r2SCAN+rVV10 run on InN (0001) surface, 2×2, In adatoms, otherwise adsorbate-free, neutral B atom on In's site, A = 1.30 nm² per surface cell finished: mean B–host bond distance, first atomic layer (threefold site) = 1.52 Å, fifth-layer mean B–host bond length = 1.67 Å